Q: What does GGA-PBEsol give for the 180° domain wall on (100) in polar orthorhombic (Pca21) ZrO2 (with the tetragonal pattern reversed and the polar layers in register, strained across the polar axis by 0% along a and -1.5% along b) (remark: not checked against measurements)?
A: The wall energy is 196 mJ/m², the barrier for the whole wall to move one step with oxygen crossing the cation plane is 32.5 mJ/m² and the change in P across the wall, with O moving through the cation plane is 130.5 μC/cm2.

Task: estimate the r2SCAN+rVV10 result for the (011) head-to-tail 90° domain wall in ferroelectric orthorhombic HfO2 (Pca21) (a twin that exchanges b and c, by the operation (a,c,b)) (remark: not checked against measurements).
Answer: wall energy 348.8 mJ/m², barrier to translate the whole wall by one step with each O remaining in its original cation tetrahedron 14.9 mJ/m², threshold field Eth for barrierless rigid DW displacement at 0 K, O ions remaining in their cation tetrahedra 1.3 MV/cm, polarisation change across the wall, with oxygen remaining in its cation tetrahedron 76.6 μC/cm2 and dilation across the domain wall 10 pm